Formula & Symmetry & System & Method & max. long-lived local moment m$_{z}$ (DMFT, PM phase) [μB] & Maximum DMFT instantaneous local moment √⟨m_z²⟩ [μB] \\
\hline
triple perovskite Ba$_{3}$CoNb$_{2}$O$_{9}$ & - & double counting: following, kelvin: 600 & r2SCAN+DMFT at 600 K, paramagnetic & 2.86 & 2.89 \\
LuNiO$_{3}$ & Pnma & double counting: following, kelvin: 300 & r2SCAN+DMFT at 300 K, paramagnetic & 1.60 & 1.74 \\